Simulation summary

triclinic C₁₄H₁₂O₈S₄ (space group P1̄, No. 2), ε = +3.6% along [100], all other strain components zero
functional: HSE06+D3(BJ)
computed lowest direct bandgap: 1.727 eV